First-principles data

[r²SCAN+rVV10] K3Cu3Nb2Se8 (C2/c): E_f = -0.96 eV atom⁻¹
[DFT-r2SCAN] rutile GeO₂ (No. 136): E_f = -1.82 eV atom⁻¹; vs expt.: formation enthalpy = -138.6 kcal/mol (tetragonal, 298 K)